DFT results

Crystal, Space group, System, Method, Remark, Result
Ba2Zr6O13, C2/m, "neutral Ba vacancy, 42-atom cell", PBEsol, -, electronic density of states near the Fermi level (within about 0.4 eV) 0.156 states/eV per atom
ScHfZr6, P-6m2, "neutral Zr-site vacancy (site 2 of 2), 24-atom cell, from the pure elements", HSE06, doubtful: it includes the strain energy of another functional's geometry, defect formation energy 2.75 eV
ZrZn3, P63/mmc, "(0001) facet, 6.5 Å film", MS-B86bl, doubtful: it includes the strain energy of another functional's geometry, surface formation energy 1.51 J m⁻²
MgCu2In, P63/mmc, "Ni substituting for Cu, 1 in 12", optB88-vdW, doubtful: it includes the strain energy of another functional's geometry, substitution energy E_sub -0.19 eV
Mn2Fe2Co, R3m, "(11-20) surface, 7.3 Å film", PBEsol, doubtful, electronic density of states near the Fermi level (within about 0.2 eV) 1.397 states/eV per atom; DOS spin polarization near EF -9.91 %; maximum spin magnetic moment on a single atom 2.922 μB
Sr3Ag8In3, C2/m, "neutral Ag-site vacancy (6-fold site), 28-atom cell", r2SCAN, -, electronic density of states near the Fermi level (within about 0.4 eV) 0.438 states/eV per atom
HfSnS2Te2, P-3m1, "neutral Sn-site vacancy, 24-atom cell, from the pure elements", rVV10, -, defect formation energy 3.25 eV
TiMo3Si2C6, P3m1, "Zr dopant on a Ti site, 1 in 4", r2SCAN, -, a-axis lattice constant 3.171 Å; length of lattice vector c 16.67 Å; ⟨d⟩ from the doped site to its 4 NNs 2.141 Å; change in average atomic volume 0.870 %
BaAg2Sb2, P4/nmm, "(110) facet, 7.2 Å film", r2SCAN, -, electron work function 4.09 eV
ordered In0.4Al0.6P, Cm, -, rSCAN, -, calculated largest energy gap near the Fermi level 1.857 eV; calculated ε(lowest unoccupied) − ε(highest occupied) 1.857 eV
CoPtNi3Al3, Pm, -, PBEsol, -, electronic density of states near the Fermi level (within about 0.4 eV) 0.621 states/eV per atom
GdCoSi3, I4mm, -, PBEsol, -, a-axis lattice constant 4.028 Å; length of lattice vector c 9.468 Å; density 6.496 g/cm^3; mean nearest-neighbor separation 2.354 Å; min. internuclear distance 2.191 Å
Cu3AsS4, P-43m, "Pd substituting for Cu, 8.33% Pd", HSE06, -, electronic density of states near the Fermi level (within about 0.4 eV) 0.112 states/eV per atom
ordered Sn0.6Ge0.1Si0.3, R3m, "neutral Si-site vacancy (next to 3 Si and 1 Sn), 30-atom cell, from the pure elements", r2SCAN, -, defect formation energy 1.87 eV
ordered Mg0.25Cd0.25Zn0.5O, I-42m, "neutral Zn on the Cd site, 32-atom cell", HSE06, -, mean outward displacement of first-shell atoms from the defect site -0.165 Å; maximum host-atom displacement 0.167 Å
ordered Mg0.375Zn0.625S0.625Te0.375, P3m1, -, HISS, -, calculated largest energy gap near the Fermi level 1.699 eV; calculated ε(lowest unoccupied) − ε(highest occupied) 1.699 eV